{"formula": "LaNb3O6", "sg": "Cm", "xc": "derived from G0W0 with the Bethe-Salpeter equation (from r²SCAN)", "calculated absolute deviation of the optical gap from 2.1 eV [eV]": 0.19}